DFT results

Q: What does r2SCAN meta-GGA give for an O atom (bonded to 1 In, 1 Ga and 1 Zn; 3.23 Å from the defect) at interstitial H (charge -1; as H on metal; nearest metals In at 1.8 Å, Ga at 3.0 Å, Ga at 3.0 Å, In at 3.0 Å and Zn at 3.1 Å) in underdense amorphous InGaZnO4 of density 4.75 g/cm³ (remark: such values missed their lab check; a learned potential made the glass; usually not the lowest form at this charge)?
A: The C_Q (e²qQ/h) of ¹⁷O is 5.34 MHz and the asymmetry ηQ of the quadrupole coupling tensor is 0.10.